Simulation summary

| Compound | Space group | Case | Method | Remark | Result |
|---|---|---|---|---|---|
| intermetallic PtPd2 | Cmcm, no. 63 | -4.5% uniaxial strain along [001], other dimensions held | DFT-r2SCAN | - | lowest optical phonon at the zone centre (negative if imaginary) 102.9 cm⁻¹ |
| 2H-CuAlO2 | P63/mmc | -4.5% uniaxial strain along [1-100] | DFT (LDA) | - | energy relative to the unstrained cell 19.25 meV/atom; uniaxial stress, positive in tension -14.07 GPa |
| Ga2Al3As4Bi | R3m, no. 160 | - | PET-OMat-S (machine-learned potential) | - | shear modulus (Hill average) 31.78 GPa; Young's modulus (Hill average) 79.88 GPa; elastic constant C11 97.95 GPa; elastic constant C12 31.87 GPa; elastic constant C13 30.11 GPa; elastic constant C33 113.2 GPa |
| intermetallic Sc3CuGa5 | P-62m, no. 189 | - | DFT-HSE06 | - | lowest optical phonon at the zone centre (negative if imaginary) 102.2 cm⁻¹ |
| intermetallic Rh3Sn | Pm-3m, no. 221 | - | rSCAN | - | calculated band gap 0.00 eV |
| vanadium molybdenum nitride VMoN2 | P-3m1, no. 164 | - | RPA@r2SCAN | - | formation energy -0.76 eV/atom |
| wurtzite InSb | P63mc | +3.6% shear strain between [1-100] and [0001] | rev-vdW-DF2 | - | lowest optical phonon at the zone centre (negative if imaginary) 26.30 cm⁻¹ |
| scandium selenide Sc2Se3 | P2_1/m, no. 11 | - | SCAN | doubtful | mean electron effective mass 0.80 m_e |